{"compound": "substitutional P on Ge site 6 (7 Ti, 1 Ge and 1 Si neighbors) in the amorphous Ti0.50(Si,Ge)0.50 contact film on Si0.5Ge0.5 (sample 4)", "method": "r2SCAN (VASP, relaxed)", "segregation energy from the bulk [eV]": -1.31, "shift of the electron barrier [eV]": 0.069, "volume added by the dopant [Å³]": 0.234}
{"compound": "Ga dopant occupying the Ge position surrounded by 8 Ti and 1 Si within amorphous Ti0.62(Si,Ge)0.38 in contact with Si0.5Ge0.5 (site 10 of sample 1)", "method": "PET-MAD (a learned potential, unrelaxed)", "segregation energy from the bulk [eV]": 0.525}
{"compound": "As-doped a-Ti0.50Si0.50/Si contact (sample 15, dopant on Si site 8 in the film, coordination 7 Ti + 2 Si)", "method": "PET-MAD (a learned potential, unrelaxed)", "segregation energy from the bulk [eV]": -0.0503}
{"compound": "Sn-doped a-Ti0.62Si0.38/Si contact (sample 1, dopant on Si site 11 in the film, coordination 9 Ti + 1 Si)", "method": "PET-MAD (a learned potential, unrelaxed)", "segregation energy from the bulk [eV]": 0.0672}
{"compound": "a-Ti0.33Si0.67/Si interface model 3 with B_Si in plane 3 (site 1, 4 Si in the first shell)", "method": "r2SCAN (VASP, relaxed)", "segregation energy from the bulk [eV]": -0.236, "shift of the electron barrier [eV]": 0.698, "volume added by the dopant [Å³]": -10.1}
{"compound": "As substituting for Si in atomic layer 1 of the interface between amorphous Mo0.33Si0.67 and Si (site 1, coordinated by 1 Mo and 4 Si, sample 1)", "method": "r2SCAN (VASP, relaxed)", "segregation energy from the bulk [eV]": -0.361, "shift of the electron barrier [eV]": -0.0699, "volume added by the dopant [Å³]": 4.27}
{"compound": "sulfur impurity occupying silicon site 1 in plane 4, surrounded by 4 Si, at an amorphous Ti0.50Si0.50 contact on silicon (wide sample 9)", "method": "PET-MAD (a learned potential, unrelaxed)", "segregation energy from the bulk [eV]": -0.1}
{"compound": "S_Ge at the a-Ti0.50(Si,Ge)0.50/Si0.5Ge0.5 contact (plane 2, site 4, 2 Ge + 2 Si neighbours, wide sample 7)", "method": "r2SCAN (VASP, relaxed)", "segregation energy from the bulk [eV]": -1.08, "shift of the electron barrier [eV]": -0.145, "volume added by the dopant [Å³]": 2.78}
{"compound": "B_Si at the a-Ti0.50(Si,Ge)0.50/Si0.5Ge0.5 contact (sample 13, plane 1, site 1, neighbours: 2 Ge, 2 Si)", "method": "PET-MAD (a learned potential, unrelaxed)", "segregation energy from the bulk [eV]": -0.21}
{"compound": "a-Ti0.50Ge0.50/Ge interface model 1 with P_Ge in plane 2 (site 2, 4 Ge in the first shell)", "method": "HSE06 (our DFT code, unrelaxed)", "segregation energy from the bulk [eV]": -0.405, "shift of the electron barrier [eV]": -0.411}
{"compound": "a-Ti0.33Si0.67/Si interface model 3 with In_Si in plane 2 (site 1, 4 Si in the first shell)", "method": "r2SCAN (VASP, relaxed, spin orbit: False)", "segregation energy from the bulk [eV]": -0.689, "shift of the electron barrier [eV]": 0.111, "volume added by the dopant [Å³]": 0.677}
{"compound": "In dopant occupying Si site 7 in the film of an a-Ti0.33(Si,Ge)0.67-on-Si0.5Ge0.5 contact (coordination 4 Ti + 2 Ge + 2 Si, sample 4)", "method": "r2SCAN (VASP, relaxed)", "segregation energy from the bulk [eV]": -0.869, "shift of the electron barrier [eV]": -0.0155, "volume added by the dopant [Å³]": 7.30}
{"compound": "P for Si in plane 1 (site 3, with 4 Ti and 2 Si as neighbours) at a contact of amorphous Ti0.50Si0.50 on Si, sample 7", "method": "r2SCAN (our DFT code, on VASP's structure)", "segregation energy from the bulk [eV]": -1.27, "shift of the electron barrier [eV]": -0.0569}
{"compound": "C for Si in the film (site 2, with 5 Ti and 2 Ge as neighbours) at a contact of amorphous Ti0.62(Si,Ge)0.38 on Si0.5Ge0.5, sample 1", "method": "r2SCAN (VASP, relaxed)", "segregation energy from the bulk [eV]": -1.53, "shift of the electron barrier [eV]": -0.0285, "volume added by the dopant [Å³]": -2.29}
{"compound": "Sb for Si in plane 1 (site 3, with 2 Ti and 4 Si as neighbours) at a contact of amorphous Ti0.33Si0.67 on Si, sample 2", "method": "PET-MAD (a learned potential, unrelaxed)", "segregation energy from the bulk [eV]": -0.171}
{"compound": "a-Ti0.50(Si,Ge)0.50/Si0.5Ge0.5 (contact sample 11, dopant: As on Ge, plane 2, site 3, NN: 1 Ge, 3 Si)", "method": "HSE06 + spin-orbit coupling", "segregation energy from the bulk [eV]": -0.724, "shift of the electron barrier [eV]": -0.775}